ordered Zr0.25Ti0.75 (P6_3/mmc) by PBEsol -> crystallographic density Dx 5.36 g/cm3, ΔE vs. competing phases 38 meV atom⁻¹, N(EF) 1.16 per eV per atom
HfZr7Mo8O32 (I-42m) by r2SCAN+U -> crystallographic density Dx 6.90 g/cm3, ΔE vs. competing phases 47 meV atom⁻¹
Ba3Sr3Sb2N2 (R-3m) by HSE06 -> calculated energy gap 0.80 eV
SbAsSe3 (Pnma) by the study of doping limits (r2SCAN+rVV10, against HSE06's band edges) -> n-type doping limit below the CBM 0.754 eV, p-type pinning energy relative to the VBM 0.27 eV
Zn8Te7Se (F-43m) by a search for surface states (r2SCAN+rVV10) -> calculated band gap narrowing due to unoccupied surface states 0.00 eV, calculated extent of occupied surface states into the band gap 0.00 eV, calculated combined extension of occupied and unoccupied surface states into the gap 0.00 eV
cesium neodymium cadmium telluride CsNdCdTe3 (Cmcm), (010)-oriented surface by r2SCAN+rVV10 (remark: 4f levels left out) -> electron affinity (semilocal DFT) 1.41 eV, ionization potential (semilocal DFT) 3.02 eV
double perovskite CuBiCs2Cl6 (Fm-3m) by r2SCAN+rVV10 -> formation enthalpy -1.62 eV/atom
Nb8Co8HgSr15O48 (I-4) by r2SCAN+U -> calculated energy gap 2.36 eV